Q: What does vdW-DF3-opt1 give for trigonal MgAuP (P3m1) (remark: doubtful: it includes the strain energy of another functional's geometry)?
A: The E_f is -0.4 eV per atom.

Q: What does HSE06 give for AlIn2As3 (Cmc21)?
A: The CBM effective mass is 0.07 m_0.

Q: What does PBEsol give for a (010)-oriented monoclinic MgCd2Zn2S5 surface (Cm) (7.9 Å thick film)?
A: The surface energy per unit area is 0.5 J m-2.

Q: What does PBEsol give for Ru_Co (site 1 of 3) in orthorhombic Hf2Co5B4 (Fmmm) (site fraction 1/15)?
A: The energy of substitution is 0.8 eV.